Formula & System & Functional & Remark & Result \\
\hline
Cl in place of Al at the Al$_{3}$Sc(111) / TaN(0001) (WC-type, N-terminated) coincidence interface & energetically preferred site, 0.87 nm² of interface per solute atom, 1:4 surface cells matched at 0°, mismatch strain of -1.6% and -1.6% taken up by TaN & r²SCAN & an idealized interface, with no sites tried inside the TaN & shortest Cl-Al distance from the solute 2.47 Å; shortest Cl-Sc distance from the solute 2.47 Å; shortest Cl-N distance from the solute 2.71 Å; Bader charge of the Cl solute -1.03 e; Voronoi volume of the Cl solute 15.4 Å³ \\
Cl substituting for Cu at the metastable form of the coincidence interface of Al-terminated θ-CuAl2(001) with N-terminated WC-type TaN(0001) & energetically preferred site, 1.08 nm² of interface per solute atom, 3:15 surface cells matched at 15°, mismatch strain of 0.1% and -3.7% taken up by TaN & r²SCAN & an idealized interface, with no sites tried inside the TaN; the clean interface may be only metastable; a lower structure may exist & shortest Cl-Al distance from the solute 2.37 Å; shortest Cl-Cu distance from the solute 2.46 Å; shortest Cl-N distance from the solute 3.10 Å; Bader charge of the Cl solute -0.83 e; Voronoi volume of the Cl solute 19.2 Å³ \\